DFT results

## Mg₃HgO₄ (space group Cm)
HSE06 results
remark: with a line 66% as strong at 81 cm⁻¹
HSE06 Raman shift of the most intense line above 50 cm⁻¹: 548 cm-1

## CaB₂C₂ (space group I4/mcm)
HSE06 results
HSE06 Raman shift of the most intense line above 50 cm⁻¹: 927 cm-1
HSE06-calculated scattering efficiency S of the strongest Raman band above 50 cm⁻¹: 15422.1 10⁻⁹ per cm and steradian
total Raman scattering efficiency above 50 cm⁻¹ (HSE06, LO modes excluded): 18676.8 10⁻⁹ per cm and steradian
strongest-peak-to-total Raman area ratio A_peak/A_total (HSE06): 83 %
ω_max(Γ) in HSE06 without LO-TO splitting: 1322 cm-1